Computed values

formula; theory; remark; harmonic free energy of adsorption at 10 Pa (200 °C) [eV]; harmonic free energy of adsorption at 10 Pa (300 °C) [eV]; harmonic free energy of adsorption at 10 Pa (400 °C) [eV]
Ru(CH2CHCHCH2)(CO)3 adsorbed on Ru(0001); optB88-vdW//rev-vdW-DF2; the same calculation in rev-vdW-DF2 missed its lab check on binding energies; -2.58; -2.26; -1.95
adsorbed SiH3I on Ni/Si-terminated NiSi(111); r2SCAN+rVV10//rev-vdW-DF2; the same calculation in rev-vdW-DF2 missed its lab check on binding energies; 0.56; 0.79; 1.01